Calculated properties

compound; symmetry; system; functional; substitution energy [eV]
ordered In0.75Ga0.25Se0.75S0.25; P3m1, #156; Hg replacing Ga (Hg_{Ga}), under -1.6% of biaxial strain in the (0001) plane (on the ordered crystal's own axes), 1 in 4; PET-OMat-S+D3(BJ) (machine-learned potential); 1.0
Al2InP2As; Imm2, #44; Sn replacing In (Sn_{In}), 1 in 5; PET-MAD-S 1.6 (machine-learned potential); 0.8
ordered Ge1.5Si1.5C; P3m1, #156; Sn replacing Ge (Sn_{Ge}) (next to 1 Ge and 3 Si), 1 in 12; DFT-r2SCAN; 1.4
TaWO4; P-42_1m, #113; F replacing O (F_{O}) (next to 2 Ta and 1 W), 1 in 16; DFT-PBE; 0.2